First-principles data

atomic N adsorbed on GaN(10-10), with one F on each top Ga and one H on each top N, coverage 1.01 per nm²
functional: r2SCAN+rVV10
remark: at best metastable, as a reacted form is lower in r2SCAN+rVV10; a bond of the surface opens
deformation energy of the surface: 2.46 eV
interaction energy of the deformed adsorbate and surface: -3.49 eV
nonlocal dispersion term of the adsorption energy: -0.11 eV
zero-point energy change on adsorption: 0.10 eV
highest harmonic wavenumber of the adsorbate: 1132 cm-1